Calculated properties

1. Mg2AsI(11-20) slab (R3m), 8.8 Å thick film: DFT-LDA ionization energy 5.3 eV
2. WMoS2Se2 (Cm), sheet, 1 layer: DFT (PBEsol) (remark: doubtful) ionization energy 5.3 eV
3. rhombohedral diindium trioxide(0001) slab, 4.9 Å thick film: HSE06@PBE ionization energy 6.7 eV [measured: In2O3 (Ia-3): ionisation energy = 8.15 eV]
4. ordered Ge0.5Si0.5O2(010) slab (Cmmm), 9.2 Å thick film: DFT (PBE) ionization energy 7.7 eV
5. monoclinic indium(II) selenide, 2D sheet, N = 3 layers: DFT-LDA ionization energy 5.6 eV
6. bismuth oxytelluride(100) slab (I4/mmm), 3.9 Å thick film: DFT-LDA ionization energy 4.9 eV
7. Ta2O5 (Cmmm), (010) surface, 19.7 Å film: HSE06@PBE ionization energy 6.9 eV
8. NaAlGe(100) slab (P4/nmm), 4.2 Å thick film: r2SCAN meta-GGA ionization energy 3.2 eV
9. GeSe2 (Fdd2), (010) surface, 22.1 Å film: HSE06 hybrid DFT ionization energy 6.4 eV
10. AuInSeTe(11-20) slab (R3m), 9.1 Å thick film: rev-vdW-DF2 ionization energy 5.3 eV
11. WSSe (P-3m1), 2D sheet, N = 3 layers: PBE+D3(BJ) (remark: doubtful) ionization energy 4.5 eV
12. ordered CdSe0.5Te0.5(11-20) slab (P3m1), 6.7 Å thick film: HSE06@PBE ionization energy 6.1 eV
13. PbSnO2 (Pmm2), sheet, 2 layers: r²SCAN+rVV10 (remark: doubtful) ionization energy 4.7 eV
14. ordered In0.5Al0.5Se, 2D sheet: HSE06@PBE (remark: doubtful) ionization energy 6.4 eV
15. AlAs, (10-10) film, about 14 Å thick: HSE06 hybrid DFT ionization energy 5.8 eV
16. stannic sulfide, 2D sheet: HSE06 hybrid DFT ionization energy 7.4 eV